GFN1-xTB (tight binding) gives Sn5Si2Ge3 (space group R3m) an excess enthalpy over a mechanical mixture of R3m SnGe and R3m SnSi of -12.38 meV/atom.